Relaxed structures from a DFT study of a free-standing 1.13 nm thick (110) film of CoSi2 (Fm-3m); 6 atomic layers, with 5 Cl atoms/nm² adsorbed in an ordered layer on the top face

They can include metastable forms, forms that only their symmetry keeps from distorting, and reference structures, such as a clean host or a free molecule. Many lattices were held, and may come from another functional.

A film (1 Cl, 6 Co and 12 Si atoms), relaxed in PBEsol:
19
Lattice="3.757 0 0 0 5.3132 0 0 0 24.4" pbc="T T F"
Co 1.868 2.604 7.39
Si 3.744 1.28 7.47
Si 3.747 3.929 7.462
Si 1.861 1.283 9.265
Si 1.861 3.92 9.267
Co 3.741 5.257 9.306
Si 3.72 1.278 11.169
Co 1.844 2.597 11.16
Si 3.723 3.92 11.17
Si 1.833 1.265 13.035
Si 1.832 3.924 13.036
Co 3.711 5.258 13.035
Si 3.691 1.235 14.932
Si 3.712 3.926 14.88
Co 1.821 2.591 14.952
Si 1.806 1.188 16.704
Si 1.793 3.993 16.662
Co 3.638 5.222 16.789
Cl 0.674 3.868 18.539

A film (1 Cl, 6 Co and 12 Si atoms), relaxed in PBEsol:
19
Lattice="3.757 0 0 0 5.3132 0 0 0 24.4" pbc="T T F"
Co 1.885 2.659 7.48
Si 0.006 1.343 7.564
Si 0.006 3.974 7.565
Co 0.004 0.003 9.391
Si 1.882 1.343 9.359
Si 1.882 3.976 9.359
Co 1.877 2.66 11.249
Si 3.755 1.335 11.263
Si 3.755 3.985 11.264
Co 3.749 0.003 13.139
Si 1.871 1.317 13.108
Si 1.871 4.004 13.108
Si 3.743 1.304 15.035
Co 1.864 2.66 14.977
Si 3.743 4.017 15.037
Si 1.863 1.346 16.819
Si 1.863 3.972 16.822
Co 3.741 0.006 17.016
Cl 3.747 0.037 19.167

A film (1 Cl, 6 Co and 12 Si atoms), relaxed in PBEsol:
19
Lattice="3.757 0 0 0 5.3132 0 0 0 24.4" pbc="T T F"
Co 1.811 2.654 7.442
Si 3.69 1.336 7.536
Si 3.69 3.973 7.536
Si 1.81 1.341 9.33
Si 1.81 3.967 9.33
Co 3.689 5.311 9.364
Si 3.687 1.33 11.234
Co 1.809 2.654 11.217
Si 3.687 3.977 11.234
Si 1.806 1.322 13.094
Si 1.806 3.98 13.099
Co 3.685 5.307 13.11
Si 3.682 1.343 14.967
Co 1.804 2.65 14.993
Si 3.683 3.968 14.977
Co 3.683 0.019 16.768
Si 1.804 1.282 16.799
Si 1.804 4.054 16.761
Cl 1.807 2.757 18.659

A film (1 Cl, 6 Co and 12 Si atoms), relaxed in r2SCAN:
19
Lattice="3.757 0 0 0 5.3132 0 0 0 24.4" pbc="T T F"
Co 1.906 2.587 7.495
Si 0.028 1.262 7.583
Si 0.027 3.912 7.587
Si 1.907 1.268 9.376
Si 1.907 3.905 9.376
Co 0.029 5.244 9.416
Si 0.029 1.264 11.286
Co 1.907 2.587 11.269
Si 0.027 3.907 11.281
Si 1.905 1.258 13.147
Si 1.906 3.916 13.147
Co 0.029 5.239 13.149
Si 0.032 1.255 14.998
Si 0.009 3.939 15.038
Co 1.897 2.587 15.064
Si 1.865 1.176 16.771
Si 1.888 3.996 16.803
Co 3.719 5.261 16.893
Cl 0.8 1.319 18.669

A film (1 Cl, 6 Co and 12 Si atoms), relaxed in PBEsol:
19
Lattice="3.757 0 0 0 5.3132 0 0 0 24.4" pbc="T T F"
Co 1.874 2.627 7.502
Si 3.753 1.306 7.593
Si 3.753 3.945 7.59
Si 1.874 1.307 9.382
Si 1.874 3.937 9.389
Co 3.753 5.278 9.425
Si 3.753 1.301 11.291
Co 1.874 2.617 11.272
Si 3.753 3.939 11.291
Si 1.874 3.948 13.147
Si 1.874 1.291 13.156
Co 3.753 5.281 13.163
Si 3.753 1.294 15.039
Co 1.874 2.621 15.05
Si 3.753 3.916 15.006
Si 1.874 1.178 16.773
Co 3.753 5.199 16.819
Si 1.874 3.958 16.886
Cl 1.874 2.264 18.714

A film (1 Cl, 6 Co and 12 Si atoms), relaxed in r2SCAN:
19
Lattice="3.757 0 0 0 5.3132 0 0 0 24.4" pbc="T T F"
Co 1.874 2.648 7.499
Si 3.753 1.319 7.588
Si 3.753 3.974 7.589
Si 1.874 1.327 9.374
Si 1.874 3.964 9.379
Co 3.753 5.302 9.425
Si 3.753 1.328 11.292
Co 1.874 2.644 11.267
Si 3.753 3.961 11.285
Si 1.874 3.971 13.143
Si 1.874 1.313 13.15
Co 3.753 5.301 13.158
Si 3.753 1.316 15.039
Si 3.753 3.948 15.001
Co 1.874 2.64 15.054
Si 1.874 1.209 16.772
Si 1.874 4.021 16.818
Co 3.753 5.221 16.835
Cl 1.874 1.801 18.817
